| Crystal | Symmetry | Theory | Remark | Enthalpy of mixing ΔH_mix from the I-42m end members Zr₃Pd₄Sb₄ and Ti₃Pd₄Sb₄ [meV atom⁻¹] |
|---|---|---|---|---|
| ZrTi₂Pd₄Sb₄ | I-42m | LDA | doubtful: it includes the strain energy of another functional's geometry | 10.21 |